{"formula": "HfZrO4", "sg": "Pc", "case": "La on Zr's site next to W on Hf's site, polar orthorhombic phase, Hf and Zr in alternate (001) planes, charge -3, spin 1, about C1 symmetry, nucleus: Hf with 7 O at 2.06 to 2.24 Å, 3.34 Å from the atom with the most spin", "xc": "PBEsol on HSE06 geometries", "remark": "hardly checked against measurements for such a metal; the isotropic part lacks core polarization", "¹⁷⁷Hf isotropic hyperfine parameter a_iso [MHz]": -1.18, "dipolar ¹⁷⁷Hf hyperfine coupling constant T (A∥ = a_iso + 2T) [MHz]": 0.78}
{"formula": "monoclinic hafnia", "sg": "P2_1/c, No. 14", "case": "Sn–C complex (Sn_Hf–C_O), charge +1, spin 1/2, on the O site with 3 Hf at a mean 2.08 Å, about C1 symmetry, nucleus: Hf with 7 O at 2.04 to 2.25 Å, 3.07 Å from the atom with the most spin", "xc": "DD-PBE0 on HSE06 geometries", "remark": "this charge is never the stable one; the isotropic part lacks core polarization", "¹⁷⁷Hf isotropic hyperfine parameter a_iso [MHz]": 20.4, "dipolar ¹⁷⁷Hf hyperfine coupling constant T (A∥ = a_iso + 2T) [MHz]": 1.57}
{"formula": "θ-aluminum oxide", "case": "Hf–F complex (Hf_Al–F_O), charge -1, spin 1/2, on the O site with 3 Al at a mean 1.83 Å and the Al site with 6 O at a mean 1.93 Å, about C1 symmetry, nucleus: Hf with 5 O at 2.07 to 2.38 Å and 1 F at 2.20 Å, part of the defect and with the most spin", "xc": "HSE06", "remark": "hardly checked against measurements for such a metal; the orbital term is left out, and may be large; the isotropic part lacks core polarization", "¹⁷⁷Hf isotropic hyperfine parameter a_iso [MHz]": 28.8, "dipolar ¹⁷⁷Hf hyperfine coupling constant T (A∥ = a_iso + 2T) [MHz]": -15.0}
{"formula": "hexagonal La2O3", "sg": "P-3m1", "case": "Hf on La's site next to a vacancy of La, charge +1, spin 1/2, about C1 symmetry, nucleus: Hf with 6 O at 2.09 to 2.17 Å, part of the defect, 3.99 Å from the atom with the most spin", "xc": "HSE06", "remark": "a lower, rearranged state exists; the isotropic part lacks core polarization", "¹⁷⁷Hf isotropic hyperfine parameter a_iso [MHz]": -0.34, "dipolar ¹⁷⁷Hf hyperfine coupling constant T (A∥ = a_iso + 2T) [MHz]": 0.04}
{"formula": "zircon-type hafnium silicate", "case": "Ti–Si complex (Ti_Hf–Si_Hf), charge +1, spin 1/2, about C1 symmetry, nucleus: Hf with 8 O at 2.07 to 2.48 Å, 2.16 Å from the atom with the most spin", "xc": "HSE06", "remark": "the isotropic part lacks core polarization", "¹⁷⁷Hf isotropic hyperfine parameter a_iso [MHz]": -16.2, "dipolar ¹⁷⁷Hf hyperfine coupling constant T (A∥ = a_iso + 2T) [MHz]": -0.60}
{"formula": "wurtzite AlN", "sg": "P63mc", "case": "Hf on Al's site next to Zr on Al's site, charge +1, spin 1/2, about C1 symmetry, nucleus: Hf with 4 N at 2.03 to 2.08 Å, part of the defect, 3.05 Å from the atom with the most spin", "xc": "DD-PBE0 on HSE06 geometries", "remark": "hardly checked against measurements for such a metal; the isotropic part lacks core polarization", "¹⁷⁷Hf isotropic hyperfine parameter a_iso [MHz]": 35.0, "dipolar ¹⁷⁷Hf hyperfine coupling constant T (A∥ = a_iso + 2T) [MHz]": 23.5}
{"formula": "beta-Si3N4", "sg": "P63/m", "case": "Hf on Si's site next to Hf on Si's site, charge -1, spin 1/2, about C1 symmetry, nucleus: Hf with 5 N at 1.98 to 2.79 Å, part of the defect and with the most spin, mean of 2 alike", "xc": "HSE06", "remark": "hardly checked against measurements for such a metal; the orbital term is left out, and may be large; the isotropic part lacks core polarization", "¹⁷⁷Hf isotropic hyperfine parameter a_iso [MHz]": 36.8, "dipolar ¹⁷⁷Hf hyperfine coupling constant T (A∥ = a_iso + 2T) [MHz]": 16.3}